Crystal; Space group; Method; Lowest optical phonon at the zone centre (negative if imaginary) [cm⁻¹]
Al3NPAs; P3m1, No. 156; GGA-PBEsol; 74.35
TiTa2Si6; C222, No. 21; PET-OMAD-S (machine-learned potential); 112.2
BiSbSeTe2; Pm, No. 6; PET-OMat-S+D3(BJ) (machine-learned potential); 41.58
MnTiAsSb; P3m1, No. 156; GGA-PBE; 145.7